Within vdW-DF2, Pt12SnPb3 (space group Im-3m, No. 229) is found to have a calculated bandgap energy of 0.0 eV.

Within PBEsol, Co4NiIn5 (space group P4/mmm, No. 123) is found to have a DOS near E_F (about ±0.2 eV) of 0.607 states/eV per atom, a spin polarization ratio near the Fermi energy of 14.37 %, a Voigt–Reuss–Hill shear modulus of 57.78 GPa, a Young's modulus (Voigt–Reuss–Hill average) of 153.1 GPa, a C11 of 184.4 GPa and a C12 of 123.8 GPa.

The (1 0 1) face of BaFe2Si2 (space group I4/mmm, No. 139) (3.8 Å film) was studied in HSE06 (remark: doubtful: it includes the strain energy of another functional's geometry), where its γ_surf equals 0.5 J m⁻².

Neutral v_Ti in Ti4PdS8 (space group F-43m, No. 216) (52-atom cell, from the pure elements) was studied in PET-MAD-S 1.6 (machine-learned potential), where its ΔE_f equals 5.4 eV.

Within r²SCAN, the (1 1 0) face of Nb3Ru4Al (space group P4/mmm, No. 123) (4.3 Å film) is found to have a calculated bandgap energy of 0.0 eV.

Within LDA, the (001) surface of CsVSe2 (space group C2/c) (10.6 Å film) is found to have a calculated bandgap energy of 0.1 eV.

Within r²SCAN, neutral v_Au (site 4 of 4) in La3Au8Al3 (space group P-1, No. 2) (28-atom cell, from the pure elements) is found to have a ΔE_f of 1.4 eV.

Within DD-RSH-CAM, Ag_Mn in HMnNiO3 (space group Cmc2_1, No. 36) (1 in 4) is found to have a calculated largest eigenvalue gap in the neighborhood of the Fermi level of 2.833 eV, a calculated gap between the highest occupied and lowest unoccupied levels of 2.833 eV, a net spin magnetization integrated over the cell of 4 μ_B and a maximum site-projected spin moment of 3.574 μ_B.